DFT results

We ran ωB97X-D3(BJ) on gaseous RuCl3(NH2)⁺ (doublet, cation of: amidotrichlororuthenium) and found that its θ_max(Cl–Ru–N) is 111 degrees.